First-principles data

crystal	case	functional	remark	O–O bond length [Å]	harmonic frequency of the defect's highest localized mode with the host clamped [cm⁻¹]	average Bader charge of those O atoms [e]
STHs (O-O peroxide defect, q = +2) in a-In-Ga-O (In/Ga = 1/2)	charge +2, as a peroxide ion, with O bonded to Ga at 1.91 Å, In at 2.36 Å, and O bonded to Ga at 1.91 Å, Ga at 2.11 Å	r²SCAN	a learned potential made the glass	1.463	913	-0.70
an interstitial O2 molecule in amorphous InGaZnO4 (cooled at 270 K/ps)	charge -1, as a superoxide ion, with O bonded to In at 2.25 Å, and O bonded to Zn at 2.19 Å, Zn at 2.42 Å	r²SCAN	a learned potential made the glass	1.329	1167	-0.39
an interstitial O2 molecule in amorphous In-Zn oxide (In:Zn = 1:3)	charge -1, as a superoxide ion, with O bonded to In at 2.35 Å, and O bonded to Zn at 2.04 Å, Zn at 2.49 Å	r²SCAN	a learned potential made the glass	1.327	1142	-0.41
interstitial O in amorphous Ga2O3	charge 0, as a peroxide ion, with O bonded to Ga at 2.14 Å, Ga at 2.16 Å, and O bonded to Ga at 1.84 Å	r²SCAN	a learned potential made the glass	1.473	904	-0.71
interstitial O in amorphous In-Zn oxide (In:Zn = 1:2)	charge 0, as a peroxide ion, with O bonded to Zn at 1.99 Å, In at 2.13 Å, Zn at 2.45 Å, and O bonded to Zn at 2.08 Å, In at 2.30 Å, In at 2.31 Å	r²SCAN	a learned potential made the glass	1.473	880	-0.71
(O2)_i in amorphous In–Ga–Zn–O (In:Ga:Zn = 1:1:2)	charge -2, as a peroxide ion, with O bonded to Zn at 2.13 Å, In at 2.31 Å, and O bonded to Ga at 1.97 Å, Zn at 2.07 Å	r²SCAN	a learned potential made the glass	1.486	861	-0.71
(O2)_i in amorphous In–Ga–Zn–O (In:Ga:Zn = 1:1:4)	charge -2, as a peroxide ion, with O bonded to Ga at 2.07 Å, Zn at 2.07 Å, Zn at 2.14 Å, and O bonded to Zn at 2.03 Å, Zn at 2.15 Å	r²SCAN	a learned potential made the glass	1.502	798	-0.72
(O2)_i in amorphous In–Ga–Zn–O (In:Ga:Zn = 1:3:6)	charge -2, as a peroxide ion, with O bonded to Zn at 2.15 Å, Zn at 2.15 Å, In at 2.31 Å, and O bonded to Zn at 1.99 Å	r²SCAN	a learned potential made the glass	1.493	828	-0.71